Computed values

| crystal | symmetry | theory | result |
|---|---|---|---|
| Sc$_{2}$SnC | R-3m, rhombohedral | r2SCAN | real part of the dielectric function at 633 nm -2.9; ε$_{2}$ at 633 nm 17 |
| FeCoIr | I4mm, tetragonal | r2SCAN | number of 3d electrons per iron atom in filled states 6.6; centre of gravity of the occupied Fe 3d states with respect to the Fermi energy -3.43 eV; number of 3d electrons per cobalt atom in filled states 7.7; centre of gravity of the occupied Co 3d states with respect to the Fermi energy -3.00 eV; number of 5d electrons per iridium atom in filled states 8.1; centre of gravity of the occupied Ir 5d states with respect to the Fermi energy -3.31 eV |